Simulation summary

DFT-PBE gives SiCO4 (P4/nbm, No. 125) a hole conductivity effective mass (directional harmonic mean) of 1.728 m0.

revPBE predicts that Sr2ZrGeO6 (Fm-3m, No. 225) (remark: doubtful) has a hole conductivity effective mass (directional harmonic mean) of 1.233 m0.

DFT-r2SCAN predicts that Pb2HfTiSe6 (Pmm2, No. 25) (remark: doubtful) has a hole conductivity effective mass (directional harmonic mean) of 0.457 m0.

DFT-PBEsol predicts that ordered GaP0.75As0.25 (Amm2, No. 38) has a hole conductivity effective mass (directional harmonic mean) of 0.153 m0.

PBE+D3 gives ilmenite NaBiO3 (+1.8% shear deformation between [11-20] and [1-100]) (remark: doubtful) a hole conductivity effective mass (directional harmonic mean) of 7.335 m0.

DFT-PBEsol gives GaLuO3 (C2/m) a hole conductivity effective mass (directional harmonic mean) of 1.193 m0.

DFT (LDA) gives ordered NaBr0.75Cl0.25 (Pm-3m, No. 221) a hole conductivity effective mass (directional harmonic mean) of 0.976 m0.

PBE+U gives TiSnSi2O8 (Immm, No. 71) a hole conductivity effective mass (directional harmonic mean) of 1.606 m0.

DFT-PBE predicts that Ag2SnCl6 (Fm-3m) (remark: doubtful) has a hole conductivity effective mass (directional harmonic mean) of 1.450 m0.

PBE+D4 predicts that CdHgZn3Te5 (Cm) (+1% uniaxial strain along [001]) has a hole conductivity effective mass (directional harmonic mean) of 0.116 m0, an E_strained − E_unstrained of 0.231 meV per atom and a uniaxial normal stress (compression negative) of 0.314 GPa.

DFT-PBE gives LiAsO2 (P4mm, No. 99) (remark: doubtful) a hole conductivity effective mass (directional harmonic mean) of 1.119 m0.

DFT-PBEsol predicts that BeZnS2 (R3m, No. 160) ((0001) in-plane biaxial strain of +1%) has a hole conductivity effective mass (directional harmonic mean) of 0.472 m0, an E_strained − E_unstrained of 1.812 meV per atom and a half-trace of the in-plane stress tensor (compression negative) of 1.719 GPa.

PBE+D3(BJ) gives Zn3Sb2S2Cl8 (C2/m) a hole conductivity effective mass (directional harmonic mean) of 1.473 m0.

DFT-r2SCAN gives CdZn2Te3 (C222_1, No. 20) a hole conductivity effective mass (directional harmonic mean) of 0.222 m0.

RPBE predicts that a sheet of Ge2TeSe (-1% uniaxial strain along a shortest lattice vector) has a hole conductivity effective mass (directional harmonic mean) of 0.188 m0.

DFT-r2SCAN gives BaSrTi2O6 (P4/mmm, No. 123) (remark: doubtful) a hole conductivity effective mass (directional harmonic mean) of 1.180 m0.

DFT-PBE predicts that B4 MgO (at the lattice parameters of ZnO) has a hole conductivity effective mass (directional harmonic mean) of 1.006 m0.

DFT-PBEsol gives BiScO3 (Pnma) (+3% uniaxial strain along [100]) (remark: doubtful) a hole conductivity effective mass (directional harmonic mean) of 0.999 m0.

LAK gives Sc2BiFeO6 (Cm, No. 8) (remark: doubtful) a hole conductivity effective mass (directional harmonic mean) of 1.388 m0.

DFT-PBE predicts that Ba2CaHf3O9 (Amm2, No. 38) (remark: doubtful) has a hole conductivity effective mass (directional harmonic mean) of 1.333 m0.

DFT-PBEsol predicts that GeSnSi4N8 (P1, No. 1) (+2.4% uniaxial strain parallel to [100]) (remark: doubtful) has a hole conductivity effective mass (directional harmonic mean) of 1.335 m0.

DFT-PBE predicts that GeZr2O6 (C222) (remark: doubtful) has a hole conductivity effective mass (directional harmonic mean) of 3.243 m0.

DFT-PBEsol gives Sr2TiN2F2 (I4/mmm, No. 139) (under 10 GPa) (remark: doubtful) a hole conductivity effective mass (directional harmonic mean) of 0.853 m0.

DFT-r2SCAN predicts that layered LiNbO2 has a hole conductivity effective mass (directional harmonic mean) of 0.660 m0.

DFT-PBEsol predicts that CaAl2ZrO6 (R32, No. 155) has a hole conductivity effective mass (directional harmonic mean) of 0.972 m0.

DFT-r2SCAN gives ScAgSTe (Pmm2, No. 25) (remark: doubtful: the gap is so narrow that the bands may be inverted) a hole conductivity effective mass (directional harmonic mean) of 0.565 m0.

vdW-DF-cx predicts that MgGe2Sn3O6 (P4mm, No. 99) has a hole conductivity effective mass (directional harmonic mean) of 1.392 m0.

DFT (LDA) predicts that Rb2Te (P6_3/mmc, No. 194) (under 4.5 GPa) has a hole conductivity effective mass (directional harmonic mean) of 0.357 m0.

DFT (LDA) gives NaScF4 (P-6) (remark: doubtful) a hole conductivity effective mass (directional harmonic mean) of 5.627 m0.

DFT-PBEsol gives Ca3MnO4 (P4/mmm, No. 123) (remark: not the ground state) a hole conductivity effective mass (directional harmonic mean) of 0.866 m0, a Hill-averaged shear modulus GH of 76.52 GPa, a Young's modulus E in the Hill approximation of 189.9 GPa, a C11 of 218.0 GPa, a C12 of 70.82 GPa and a C13 of 71.63 GPa.

PBE+D3(BJ) gives ordered Hf0.5Zr0.5Cl4 (P-1, No. 2) ((100) in-plane biaxial strain of -1.2%) (remark: doubtful) a hole conductivity effective mass (directional harmonic mean) of 1.785 m0.

vdW-DF predicts that Sc2In3AlN6 (P2/m, No. 10) (remark: doubtful) has a hole conductivity effective mass (directional harmonic mean) of 0.670 m0.